DFT results

compound; symmetry; case; functional; remark; formation energy [eV per atom]
trigonal YSiTe₃; P-31m; -; rVV10; -; -0.72
monoclinic InGa₂Te₂Se; Cm; nanosheet, 1 monolayer; optB88-vdW; doubtful: it includes the strain energy of another functional's geometry; -0.32
tetragonal MgTi₂Nb; P4/mmm; -; HSE06; doubtful: it includes the strain energy of another functional's geometry; 0.12
tetragonal Mg₅AgZn₂; I4/mcm; -; N12; -; -0.02